DFT results

PBEsol run on (11-20)-oriented AuAg4In surface (space group P3m1), 4.4 Å thick film finished: surface formation energy = 0.99 J m-2
GAM run on (001)-oriented TiGe surface (space group Cmcm), 9.2 Å thick film (remark: doubtful: it includes the strain energy of another functional's geometry) finished: surface formation energy = 1.49 J m-2
PET-OMat-S (machine-learned potential) run on (010)-oriented Pd2Au3Sn2 surface (space group C2/m), 3.5 Å thick film finished: surface formation energy = 0.77 J m-2
HSE06 run on (001)-oriented LaCoBC surface (space group P4/nmm), 7.7 Å thick film (remark: doubtful: it includes the strain energy of another functional's geometry) finished: surface formation energy = 0.42 J m-2
PBEsol run on (11-20)-oriented germanium monosulfide surface (space group R3m), 9.4 Å thick film finished: surface formation energy = 0.36 J m-2
EAM (force field) run on (001)-oriented Zr2Ni7 surface (space group C2/m), 17.9 Å thick film finished: surface formation energy = 2.02 J m-2
HSE06 run on HfNbAg (space group P4/nmm), (100) surface, 5.1 Å film (remark: doubtful: it includes the strain energy of another functional's geometry) finished: surface formation energy = 1.95 J m-2
r²SCAN run on (0001)-oriented NbCo3 surface (space group R-3m), 20.5 Å thick film (remark: doubtful) finished: surface formation energy = 1.93 J m-2
PBEsol run on (010)-oriented InGa3AlSb5 surface (space group Cm), 4.4 Å thick film finished: surface formation energy = 0.46 J m-2
HSE06 run on (110)-oriented Mg8In3 surface (space group C2/m), 8.1 Å thick film (remark: doubtful: it includes the strain energy of another functional's geometry) finished: surface formation energy = 0.78 J m-2
LDA run on (100)-oriented MgPb4S4Se surface (space group Imm2), 8.1 Å thick film finished: surface formation energy = 0.62 J m-2
PBEsol run on Ni2Cu4Al (space group R3m), (11-20) surface, 6.4 Å film finished: surface formation energy = 1.88 J m-2
PET-MAD-S 1.6 (machine-learned potential) run on FrRb2Br3 (space group P-3m1), (10-10) surface, 4.3 Å film finished: surface formation energy = 0.23 J m-2
r²SCAN+rVV10 run on (001)-oriented PdAu2Al6 surface (space group Immm), 19.0 Å thick film (remark: doubtful: it includes the strain energy of another functional's geometry) finished: surface formation energy = 1.48 J m-2
PBEsol run on (100)-oriented Rb2TiCl4Br2 surface (space group I4/mmm), 7.1 Å thick film finished: surface formation energy = 0.08 J m-2
r²SCAN run on (001)-oriented gadolinium chromite surface (space group Pnma), 10.5 Å thick film (remark: not the ground state) finished: surface formation energy = 1.73 J m-2
PBEsol run on Ba2In6Sn (space group P-3m1), (10-10) surface, 11.7 Å film finished: surface formation energy = 0.50 J m-2
HSEsol run on (100)-oriented SrPd2Si2 surface (space group I4/mmm), 10.7 Å thick film (remark: doubtful: it includes the strain energy of another functional's geometry) finished: surface formation energy = 1.15 J m-2
r²SCAN run on (11-20)-oriented InAl4P4As surface (space group R3m), 4.0 Å thick film finished: surface formation energy = 0.72 J m-2
PBEsol run on Ag2SiTe3 (space group Cc), (010) surface, 19.9 Å film finished: surface formation energy = 0.30 J m-2
r²SCAN+D3(BJ)-ATM run on In4HgTe3 (space group P2/c), (010) surface, 8.7 Å film (remark: doubtful: it includes the strain energy of another functional's geometry) finished: surface formation energy = 0.41 J m-2
r²SCAN run on (100)-oriented LaNi2GeN surface (space group Cmcm), 3.7 Å thick film finished: surface formation energy = 1.38 J m-2
r²SCAN run on (100)-oriented RuRh2Pt surface (space group I4/mmm), 3.8 Å thick film finished: surface formation energy = 2.66 J m-2
r²SCAN run on FeCo3Pd2 (space group P3m1), (11-20) surface, 7.8 Å film finished: surface formation energy = 1.87 J m-2